Simulation summary

Calculations on the Cd$_{2}$ZnS$_{2}$Se (11$\bar{2}$0) surface (P3m1) (6.2 Å thick film) with LDA yield an ionization potential (IP) of 5.97 eV. Calculations on a neutral Se vacancy (next to 1 Ga and 2 In) in a sheet of InGaSe2 (48-atom cell) with r²SCAN (remark: doubtful) yield an ionization potential (IP) of 5.48 eV. With r2SCAN+D4, we obtain for the (11-20) surface of HgMgSeTe (R3m) (13.5 Å film) an ionization potential (IP) of 5.51 eV. Calculations on the orthorhombic barium bromide (001) surface (Pnma) (19.7 Å thick film) with r²SCAN yield an ionization potential (IP) of 6.52 eV. With PBE0@PBE, we obtain for a nanosheet of ordered In$_{0.5}$Al$_{0.25}$Ga$_{0.25}$Se$_{0.5}$Te$_{0.5}$ (remark: doubtful) an ionization potential (IP) of 5.76 eV. With HSEsol, we obtain for the (11-20) surface of YScIn2N4 (R-3m) (8.3 Å film) an ionization potential (IP) of 4.34 eV. With PBE, we obtain for the tetragonal barium peroxide (001) surface (I4/mmm) (10.3 Å thick film) an ionization potential (IP) of 4.41 eV. With HSE06, we obtain for a nanosheet of palladium selenite an ionization potential (IP) of 6.73 eV. Calculations on the ordered ZnS$_{0.5}$Se$_{0.5}$ (010) surface (Pmc2$_{1}$) (6.8 Å thick film) with PBE yield an ionization potential (IP) of 5.67 eV. With HSE06@PBE, we obtain for the CuPt-ordered GaP$_{0.5}$As$_{0.5}$ (11$\bar{2}$0) surface (6.0 Å thick film) an ionization potential (IP) of 5.58 eV. With PBE0@PBE, we obtain for the rock-salt lead selenide (001) surface (Fm$\bar{3}$m) (12.4 Å thick film) an ionization potential (IP) of 5.15 eV. Calculations on the chalcopyrite silver gallium sulfide (110) surface (I$\bar{4}$2d) (10.2 Å thick film) with PBE0@PBE yield an ionization potential (IP) of 7.18 eV. Calculations on the chalcopyrite lithium indium telluride (110) surface (I$\bar{4}$2d) (9.2 Å thick film) with HSE06@PBE yield an ionization potential (IP) of 6.08 eV. With LDA, we obtain for the (11-20) surface of CdHgSSe (R3m) (6.4 Å film) an ionization potential (IP) of 5.78 eV. Calculations on the Sn$_{2}$SiGe$_{3}$ (010) surface (Cm) (hydrogen-terminated film, 8.4 Å thick) with PBEsol yield an ionization potential (IP) of 4.56 eV. Calculations on the AlGaMgO$_{4}$ (11$\bar{2}$0) surface (R3m) (7.9 Å thick film) with LDA yield an ionization potential (IP) of 6.03 eV. With revTPSS, we obtain for the (11-20) surface of Al4PAs2Sb (R3m) (10.2 Å film) an ionization potential (IP) of 5.07 eV. Calculations on the Ge$_{3}$C (11$\bar{2}$0) surface (P3m1) (7.2 Å thick film) with PBE yield an ionization potential (IP) of 4.43 eV. Calculations on a nanosheet of boron phosphide (Fmm2) (2-layer slab) with LDA yield an ionization potential (IP) of 5.07 eV. Calculations on the germanium (001) surface (hydrogen-terminated film, 4.3 Å thick) with RPBE yield an ionization potential (IP) of 5.41 eV. Calculations on the m-zirconia (001) surface (8.0 Å thick film) with PBE yield an ionization potential (IP) of 7.11 eV. Calculations on the ordered GeS$_{0.5}$Te$_{0.5}$ (010) surface (Cm) (6.0 Å thick film) with LDA yield an ionization potential (IP) of 4.97 eV. Experiment gives SnO2 (P42/mnm) an ionisation energy of 7.9 eV. With LDA, we obtain for the tin dioxide (0001) surface (P3$_{2}$21) (6.3 Å thick film) an ionization potential (IP) of 7.96 eV. Calculations on a sheet of BiSbSTe2 with PBEsol yield an ionization potential (IP) of 5.15 eV.